[r²SCAN] (010) SrAuIn surface [No. 62], 7.1 Å thin film: WF = 3.22 eV
[HSE] CaPtGe [Imm2]: mean density of states in a window of roughly ±0.4 eV centred on E_F = 0.300 states/eV per atom
[HSE] CuBiSF2 [Cmcm], neutral F vacancy, 30-atom cell: computed largest gap near E_F = 1.498 eV, computed energy separation between the highest filled and lowest empty states = 0.000 eV
[r²SCAN] Hf4TiC2N3 [Immm]: volume per atom = 11.6 Å³/atom